Formula & Symmetry & System & Theory & Result \\
\hline
AuWSe$_{3}$ & P$\bar{1}$, triclinic & no spin & r2SCAN+rVV10 & enthalpy of formation -0.36 eV atom⁻¹ \\
TiV$_{3}$Pd$_{8}$ & Pmmm, orthorhombic & double counting: fixed, bands: r2scan, kelvin: 600 & r2SCAN+DMFT at 600 K with a fixed double counting & magnetic-ion contribution to the states at the poorer edge of the DMFT gap (0 if there is no gap or a wide band sets it) 0.00 % \\